First-principles data

r2SCAN + Kubo-Greenwood on PBEsol geometries run on aluminium [Fm3̄m, cubic], randomly distributed H interstitials, 2.9 per 100 lattice sites, atoms at rest, averaged over directions (remark: not checked against measurements) finished: ρ_res = 2.6 μΩ cm, concentration-normalised residual resistivity of the defects = 0.90 μΩ cm per % of sites
r2SCAN + Kubo-Greenwood on PBEsol geometries run on TiC [Fm-3m], randomly placed O atoms on C sites, 5.8 per 100 lattice sites, or 12% of the C sites, atoms at rest, averaged over directions (remark: not checked against measurements; the extrapolation to zero broadening is over 20% unsure) finished: ρ_res = 52.7 μΩ cm, concentration-normalised residual resistivity of the defects = 9.1 μΩ cm per % of sites
LDA + Kubo-Greenwood on PBEsol geometries run on pentatungsten trisilicide [I4/mcm, tetragonal], silicon atoms randomly occupying tungsten lattice sites, 6.2 per 100 lattice sites, or 10% of the W sites, atoms at rest, averaged over directions (remark: not checked against measurements; spin-orbit coupling, which is left out, would probably raise it) finished: ρ_res = 133 μΩ cm, concentration-normalised residual resistivity of the defects = 21 μΩ cm per % of sites
PBEsol + Kubo-Greenwood run on scandium trialuminide [Pm3̄m, cubic], aluminum atoms randomly occupying scandium lattice sites, 12.0 per 100 lattice sites, or 48% of the Sc sites, atoms at rest, averaged over directions (remark: not checked against measurements) finished: ρ_res = 42.6 μΩ cm, concentration-normalised residual resistivity of the defects = 3.5 μΩ cm per % of sites
PBEsol + Kubo-Greenwood run on niobium disilicide [P6₂22, hexagonal], randomly distributed Si vacancies, 12.2 per 100 lattice sites, or 18% of the Si sites, atoms at rest, averaged over directions (remark: not checked against measurements; many defects may have changed form on relaxing; not fully relaxed) finished: ρ_res = 193 μΩ cm, concentration-normalised residual resistivity of the defects = 16 μΩ cm per % of sites
PBEsol + Kubo-Greenwood run on osmium monosilicide [Pm3̄m, cubic], randomly distributed Os vacancies, 6.1 per 100 lattice sites, or 12% of the Os sites, atoms at rest, averaged over directions (remark: not checked against measurements; spin-orbit coupling, which is left out, would probably raise it) finished: ρ_res = 35.4 μΩ cm, concentration-normalised residual resistivity of the defects = 5.8 μΩ cm per % of sites
LDA + Kubo-Greenwood on PBEsol geometries run on dimolybdenum nitride [I4₁/amd, tetragonal], aluminum atoms randomly occupying molybdenum lattice sites, 12.0 per 100 lattice sites, or 18% of the Mo sites, atoms at rest, averaged over directions (remark: not checked against measurements; the perfect host distorts too; even the perfect host changes shape in PBEsol, so it may not keep this structure) finished: ρ_res = 136 μΩ cm, concentration-normalised residual resistivity of the defects = 11 μΩ cm per % of sites
LDA + Kubo-Greenwood on PBEsol geometries run on nickel disilicide [Fm3̄m, cubic], randomly distributed H interstitials, 5.8 per 100 lattice sites, atoms at rest, averaged over directions (remark: not checked against measurements; the extrapolation to zero broadening is over 20% unsure) finished: ρ_res = 8.5 μΩ cm, concentration-normalised residual resistivity of the defects = 1.5 μΩ cm per % of sites
r2SCAN + Kubo-Greenwood on PBEsol geometries run on W [Im-3m], randomly placed Al atoms on W sites, 6.0 per 100 lattice sites, atoms at rest, averaged over directions (remark: not checked against measurements; spin-orbit coupling, which is left out, would probably raise it) finished: ρ_res = 60.7 μΩ cm, concentration-normalised residual resistivity of the defects = 10 μΩ cm per % of sites
PBEsol + Kubo-Greenwood run on WSi2 [I4/mmm], randomly placed Si atoms on W sites, 12.2 per 100 lattice sites, or 37% of the W sites, atoms at rest, averaged over directions (remark: not checked against measurements; the host has few or slow carriers, so it may be off severalfold; the lattice partly rebuilt itself on relaxing) finished: ρ_res = 176 μΩ cm, concentration-normalised residual resistivity of the defects = 14 μΩ cm per % of sites
LDA + Kubo-Greenwood on PBEsol geometries run on TaSi2 [P6222], antisite disorder, long-range order parameter 0.76, where 1 is ordered and 0 random, atoms at rest, averaged over directions (remark: not checked against measurements) finished: ρ_res = 179 μΩ cm
PBEsol + Kubo-Greenwood run on TiSi [Pnma], randomly placed Ti vacancies, 6.2 per 100 lattice sites, or 12% of the Ti sites, atoms at rest, averaged over directions (remark: not checked against measurements; may be somewhat high, as the method gives the perfect crystal a resistivity too; the host has few or slow carriers, so it may be off severalfold) finished: ρ_res = 180 μΩ cm, concentration-normalised residual resistivity of the defects = 29 μΩ cm per % of sites